First-principles data

## Al4PAs3 (Pmm2), -2.4% biaxial strain in the (001) plane
PBEsol+D3(BJ) results
volume: 21 Å³/atom